Simulation summary

Crystal & Symmetry & Functional & Result \\
\hline
Ge2SeTe & P21/m & DFT-LDA & shear modulus (Hill average) 22.47 GPa; Young's modulus (Hill average) 56.46 GPa; Poisson's ratio (Hill average) 0.256 \\
ThSe$_3$ & P2$_1$/m, No. 11 & rVV10 & shear modulus (Hill average) 15.42 GPa; Young's modulus (Hill average) 39.96 GPa; Poisson's ratio (Hill average) 0.296 \\
AlB$_4$N$_5$ & R3m, No. 160 & PET-OMat-S (machine-learned potential) & shear modulus (Hill average) 251.5 GPa; Young's modulus (Hill average) 592.2 GPa; elastic constant C11 663.7 GPa; elastic constant C12 141.4 GPa; elastic constant C13 71.33 GPa; elastic constant C33 863.5 GPa \\
HfTiNb$_4$Mn$_2$P$_4$ & Pm, No. 6 & MACE-MPA-0 (machine-learned potential) & shear modulus (Hill average) 77.48 GPa; Young's modulus (Hill average) 201.3 GPa; highest zone-centre vibration of the computed cell 443.7 cm⁻¹; energy of mixing from HfNb2MnP2 and TiNb2MnP2 in the Pmn21 structure -0.665 meV/atom; Poisson's ratio (Hill average) 0.299; longitudinal speed of sound in a polycrystal 5.864 km/s \\
AlP3O9 & Cc & MACE-MPA-0 (machine-learned potential) & shear modulus (Hill average) 59.69 GPa; Young's modulus (Hill average) 139.2 GPa; highest zone-centre vibration of the computed cell 1288 cm⁻¹; Poisson's ratio (Hill average) 0.166; longitudinal speed of sound in a polycrystal 7.345 km/s; transverse speed of sound in a polycrystal 4.647 km/s \\
KTl$_2$Bi$_3$S$_6$ & C2/m, No. 12 & MACE-MPA-0 (machine-learned potential) & shear modulus (Hill average) 19.62 GPa; Young's modulus (Hill average) 50.37 GPa; highest zone-centre vibration of the computed cell 227.0 cm⁻¹; energy of mixing from TlBiS2 and KBiS2 in the R-3m structure -4.197 meV/atom; Poisson's ratio (Hill average) 0.284; longitudinal speed of sound in a polycrystal 3.221 km/s \\
NbRu$_2$Al & P4/mmm, No. 123 & MACE-MPA-0 (machine-learned potential) & shear modulus (Hill average) 117.9 GPa; Young's modulus (Hill average) 307.6 GPa; elastic constant C11 428.3 GPa; elastic constant C12 173.6 GPa; elastic constant C13 179.2 GPa; elastic constant C33 437.9 GPa \\
HfTa2C3 & Immm & PET-OMAD-S (machine-learned potential) & shear modulus (Hill average) 162.1 GPa; Young's modulus (Hill average) 408.2 GPa; Poisson's ratio (Hill average) 0.259; longitudinal speed of sound in a polycrystal 5.943 km/s; transverse speed of sound in a polycrystal 3.388 km/s; elastic Debye temperature 499.6 K \\